Simulation summary

compound, space group, case, theory, remark, energy of substitution [eV]
rhombohedral GaZnScO4, R3m, "N_O center (next to 3 Sc and 1 Zn), 1 in 16", PBEsol, -, 5.4
tetragonal ordered Cd0.2Zn0.8O, I-4m2, "Cu_Zn center (site 1 of 2), 1 in 20", HSE06, doubtful: it includes the strain energy of another functional's geometry, 2.3
Mg2C, Fm-3m, "Pd substituting for Mg, 1 in 32", MACE-MPA-0 (machine-learned potential), -, 0.9
Sr3Mg2, P4/mbm, "La substituting for Sr (14-fold site), 1 in 24", PET-MAD-S 1.6 (machine-learned potential), -, 0.5
tetragonal AlAgTe2, I-42d, "Cr_Ag center, 1 in 8", HSE06, -, 0.2
Mn5Si3-type Zr5Si3, P6_3/mcm, "Cd_Zr center (15-fold site), 1 in 20", HSE06, -, 2.1
rhombohedral Al2Cu2Ag3, R3m, "Ni_Cu center (next to 6 Ag and 6 Cu), 1 in 8", PBEsol, -, 0.3
hexagonal PdLaP, P6_3/mmc, "Zn_Pd center, 1 in 8", r2SCAN, -, 1.5
tetragonal NiIrBaSi2, I-4m2, "Pt_Ni center, 1 in 5", OFR2, doubtful: it includes the strain energy of another functional's geometry, -0.8
WFeBa2O6 double perovskite, Fm-3m, "Bi_Fe center, 1 in 4", TM, doubtful: it includes the strain energy of another functional's geometry, 2.6
rhombohedral Ga3InPAs3, R3m, "Cd_In center, 1 in 4", r2SCAN, -, 0.7
monoclinic ZrHfMg2N4, P2/m, "Y_Zr center, 1 in 4", r2SCAN, -, 2.4
tetragonal FeHf4P, P4/mcc, "C_P center, 1 in 4", PET-MAD-S 1.6 (machine-learned potential), -, 2.8
chalcopyrite-type CuPN2, -, "Fe_Cu center, 1 in 8", r2SCAN, -, 0.8
AlB2-type TaB2, P6/mmm, "Hf_Ta center, 1 in 8", TM, doubtful, -1.2
rhombohedral RhYH6, R-3m, "La_Y center, 1 in 8", r2SCAN, -, -0.5